Calculated properties

At the r2SCAN level, Ta7(P2O7)8 (space group P-1) shows a μ0M of 0.032 T and a P(EF) of 100 %. At the r2SCAN level, MoCoAs2 (space group P6_3/mmc) shows a bulk modulus B0 of 171 GPa. According to r2SCAN+rVV10, Ni5SbSe2 (space group I4/mmm) has a resistivity–mean free path product along the worst axis of 83.1 ×10⁻¹⁶ Ω m². At the r2SCAN+rVV10 level, Rb8O3Cl2 (space group C2/m) shows a me* of 0.46 m₀. According to r2SCAN, GdPd2Ge2 (space group I4/mmm) has a width of the photon-energy range with hyperbolic dispersion of 0.00 eV and an avg. Im ε_inter for λ from 800 to 2500 nm of 26. At the r2SCAN level, ordered MoTe1.5Se0.5 (space group P-6m2) shows a r2SCAN band gap before spin-orbit correction of 0.30 eV. According to r2SCAN+rVV10, Rb4TlBr5 (space group I4/m) has a C16 of 7.7 GPa. According to r2SCAN, Sc2PdGa2 (space group P4/mbm) has an abs(CQ) for Pd of 116 MHz, a maximum palladium nuclear quadrupole resonance (NQR) frequency of 34.9 MHz, a Vzz(Ga) of -3.47 ×10²¹ V/m², a ηQ(Ga) of 0.34, an abs(CQ) for Ga of 14.3 MHz and a maximum gallium nuclear quadrupole resonance (NQR) frequency of 7.31 MHz. According to r2SCAN, Y2CoAu (space group P4/mmm) has a CIELAB lightness L* of 73, a redness (a*) of -1, a b* value of 6 and a CIE 1976 a,b chroma of 6. At the r2SCAN+rVV10 level, C8H22Br2Si3 (space group C2/c) shows a Vzz(Br) of 72.0 ×10²¹ V/m², a ηQ(Br) of 0.02, an abs(CQ) for Br of 537 MHz and a maximum bromine nuclear quadrupole resonance (NQR) frequency of 269 MHz. At the r2SCAN shifted to the HSE06 gap level, K2ScCrS4 (space group P2/m) shows a computed E_onset − Eg of 0.25 eV, a direct absorption edge (α = 10 μm⁻¹) of 2.93 eV, an absorption coefficient at 589 nm from direct transitions of 0.00 per μm and an ideal solar conversion efficiency of a 0.5 micron thick PV cell without phonon-assisted absorption of 8.1 %. At the r2SCAN level, ZrTi2Ga5 (space group I4/mmm) shows a D(EF) of 0.43 per eV per atom. According to r2SCAN shifted to the HSE06 gap, UO3 (space group P2_12_12_1) has a long-wavelength refractive index of 2.27, an electronic part of the relative permittivity (εel) of 5.17, an index of refraction at 589 nm of 2.37, a long-wavelength birefringence of 0.136, a 589 nm birefringence of 0.123 and an Abbe's number of 17. According to r2SCAN+rVV10 shifted to the HSE06 gap, NaAcPo2 (space group R-3m) has an ordinary-ray index of refraction at a wavelength of 589 nm of 3.30 and an index of refraction for c-polarized light (589 nm) of 3.11. At the r2SCAN level, Eu2IrGa3 (space group P6_3/mmc) shows a relative change in magnetic moment per unit volumetric strain, (dM/M)/(dV/V) of 0.06 and a bulk modulus of elasticity of 77.1 GPa. According to r2SCAN+rVV10, Rb5PuO4 (space group P-1) has a 4p orbital population per Rb atom (occupied states) of 5.9, a centroid of the occupied Rb 4p PDOS (E_VBM = 0) of -12.33 eV, a 6d orbital population per Pu atom (occupied states) of 1.4, a centroid of the occupied Pu 6d PDOS (E_VBM = 0) of -3.31 eV, a 5f orbital population per Pu atom (occupied states) of 4.9 and a centroid of the occupied Pu 5f PDOS (E_VBM = 0) of -0.98 eV.